Computed values

| Compound | Space group | Case | Functional | Remark | Result |
|---|---|---|---|---|---|
| niobium molybdenum nitride (NbMoN) | P3m1 | Pb substituting for Nb (Pb_Nb), substituted fraction x = 1/9 | GGA-PBEsol | - | density of electronic states g(E) within roughly 0.4 eV on either side of the Fermi level 0.616 states/eV per atom |
| tungsten molybdenum chromium nitride (W2MoCrN4) | P-6m2 | neutral vacancy on the N sublattice (V_N) (next to 3 Cr and 3 W), cell size N_atoms = 32 | GGA-PBEsol | - | density of electronic states g(E) within roughly 0.4 eV on either side of the Fermi level 0.457 states/eV per atom |
| intermetallic NbCu2 (11-20) | P6/mmm | 4.2 Å slab | HSE | doubtful: it includes the strain energy of another functional's geometry | surface energy σ 2.01 J/m² |
| TaWSSe3 | P-6m2 | neutral vacancy on the Se sublattice (V_Se) (site 2 of 3), cell size N_atoms = 36 | r²SCAN+rVV10 | - | density of electronic states g(E) within roughly 0.4 eV on either side of the Fermi level 0.304 states/eV per atom |